We ran r2SCAN on r2SCAN+rVV10 geometries on a surface O atom (bonded to 2 Hf, and to Si of the adsorbate; 0.1 Å above the adsorbate-free surface's top heavy atom) beside reacted SiH4 (split into SiH3 (on Hf and O) and H (on Hf)) on clean m-HfO2(001) (areal coverage of 0.95 per square nanometer) (remark: the surface is metastable, as it has a lower form; other products may be lower) and found that its ground-state QTAIM charge of O is -1.51 e and its Bader charge of O with the core hole (hole charge included) is -0.88 e.